We ran rev-vdW-DF2 on adsorbed CH3CCHC(CH3)O on Co/Si-terminated CoSi(100) and found that its shortest bond from adsorbate C to surface Si is 1.88 Å, its shortest bond from adsorbate C to surface Co is 2.08 Å, its shortest bond from adsorbate O to surface Si is 1.71 Å, its longest C-C bond length within the adsorbate is 1.54 Å and its C-O bond length within the adsorbate is 1.43 Å.
We ran rev-vdW-DF2 on CCC/TaSi2(10-12) (Si-terminated) (remark: the surface itself rearranges) and found that its shortest bond from adsorbate C to surface Si is 1.89 Å, its shortest bond from adsorbate C to surface Ta is 2.25 Å and its longest C-C bond length within the adsorbate is 1.36 Å.
We ran rev-vdW-DF2 on a single C atom adsorbed on Si-terminated C54 TiSi2(111) at a precoverage of 13.2 Si nm⁻² (supercell area of 1.36 nm²) (remark: the search may have missed a lower arrangement of the layer) and found that its shortest bond from adsorbate C to surface Si is 1.86 Å.
When adsorbed CH3CH(CH3)NC(CH2)NC(CH3)CH3 on Ni/Si-terminated NiSi(111) is calculated with rev-vdW-DF2, the shortest bond from adsorbate C to surface Si is 1.99 Å, the shortest bond from adsorbate N to surface Si is 1.89 Å, the shortest bond from adsorbate N to surface Ni is 2.08 Å, the longest C-C bond length within the adsorbate is 1.54 Å and the longest C-N bond length within the adsorbate is 1.53 Å.
When benzene adsorbed on bare Si(100), with buckled dimers (p(2×2)) (associative (non-dissociative) adsorption at 0.85 nm⁻²) is calculated with r2SCAN+rVV10, the shortest bond from adsorbate C to surface Si is 1.96 Å, the largest change in C-C bond length on adsorption is 0.186 Å and the largest change in C-H bond length on adsorption is 0.011 Å.
When CH2NH2 adsorbed on the (110) facet of tetragonal-phase MoSi2 terminated by molybdenum and silicon is calculated with rev-vdW-DF2, the shortest bond from adsorbate C to surface Si is 1.96 Å, the shortest bond from adsorbate N to surface Mo is 2.30 Å, the C-H bond length within the adsorbate is 1.10 Å, the C-N bond length within the adsorbate is 1.51 Å and the N-H bond length within the adsorbate is 1.02 Å.
We ran rev-vdW-DF2 on CHCHCHC/Mo3Si(110) (Si-terminated) and found that its shortest bond from adsorbate C to surface Si is 1.86 Å, its shortest bond from adsorbate C to surface Mo is 2.15 Å, its longest C-C bond length within the adsorbate is 1.44 Å and its C-H bond length within the adsorbate is 1.10 Å.
We ran rev-vdW-DF2 on HCO/NbSi2(10-12) (Si-terminated) and found that its shortest bond from adsorbate C to surface Si is 1.91 Å, its shortest bond from adsorbate C to surface Nb is 2.34 Å, its shortest bond from adsorbate O to surface Si is 1.77 Å, its shortest bond from adsorbate O to surface Nb is 2.27 Å, its C-H bond length within the adsorbate is 1.10 Å and its C-O bond length within the adsorbate is 1.50 Å.
We ran rev-vdW-DF2 on CH/Mo5Si3(110) (Si-terminated) and found that its shortest bond from adsorbate C to surface Si is 1.95 Å, its shortest bond from adsorbate C to surface Mo is 2.09 Å and its C-H bond length within the adsorbate is 1.10 Å.
We ran rev-vdW-DF2 on the Ni(CH3N(CH3)CH2CHN(CH3)CH3)Cl2 surface species on the Si-terminated (111) facet of NiSi2 (remark: some starts fell apart, so it may be short-lived) and found that its shortest bond from adsorbate C to surface Si is 2.03 Å, its shortest bond from adsorbate Cl to surface Si is 2.25 Å, its longest Ni-N bond length within the adsorbate is 2.15 Å, its longest C-N bond length within the adsorbate is 1.50 Å, its C-C bond length within the adsorbate is 1.54 Å and its longest Ni-Cl bond length within the adsorbate is 2.37 Å.
We ran rev-vdW-DF2 on CH2N(CH)CHC adsorbed on δ-Ni2Si(100) (b < a < c setting) with Ni termination and found that its shortest bond from adsorbate C to surface Si is 1.83 Å, its shortest bond from adsorbate C to surface Ni is 1.89 Å, its C-C bond length within the adsorbate is 1.40 Å, its longest C-H bond length within the adsorbate is 1.11 Å and its longest C-N bond length within the adsorbate is 1.46 Å.
When CH adsorbed on Rh(111) already carrying 15.9 Si adatoms per square nanometre (supercell area of 1.01 nm²) is calculated with rev-vdW-DF2, the shortest bond from adsorbate C to surface Si is 1.92 Å and the C-H bond length within the adsorbate is 1.10 Å.
We ran rev-vdW-DF2 on CH2 on Si-terminated tetragonal WSi2(112) (remark: the surface itself rearranges) and found that its shortest bond from adsorbate C to surface Si is 1.90 Å and its C-H bond length within the adsorbate is 1.10 Å.
When CF3COOH adsorbed on bare CoSi2(111), ending in a Si-Co-Si trilayer (coverage 0.91 per nm², intact) is calculated with r2SCAN+rVV10 (remark: distant slab atoms move, so it may depend on the cell's size; at best metastable, as a reacted form is lower in r2SCAN+rVV10), the shortest bond from adsorbate C to surface Si is 2.03 Å, the shortest bond from adsorbate O to surface Si is 1.73 Å, the largest change in C-O bond length on adsorption is 0.209 Å, the largest change in C-C bond length on adsorption is -0.012 Å and the largest change in C-F bond length on adsorption is 0.012 Å.
When CH3C(CH)O adsorbed on RhSi(011) (MnP type, b < a < c setting) with Si termination is calculated with rev-vdW-DF2, the shortest bond from adsorbate C to surface Si is 1.98 Å, the shortest bond from adsorbate C to surface Rh is 2.16 Å, the shortest bond from adsorbate O to surface Si is 1.77 Å, the longest C-H bond length within the adsorbate is 1.10 Å, the longest C-C bond length within the adsorbate is 1.49 Å and the C-O bond length within the adsorbate is 1.32 Å.
When 1,3-dimethylimidazol-2-ylidene adsorbed on amorphous SiO2 with 2.1 OSiMe3 and 2.1 OH per nm² (coverage 0.69 per nm², intact) is calculated with r2SCAN+rVV10 (remark: distant slab atoms move, so it may depend on the cell's size; one small patch, and a learned potential made the glass; the surface is metastable, as it has a lower form; at best metastable, as a reacted form is lower in r2SCAN+rVV10; a bond of the surface opens), the shortest bond from adsorbate C to surface Si is 1.89 Å and the largest change in C-N bond length on adsorption is -0.018 Å.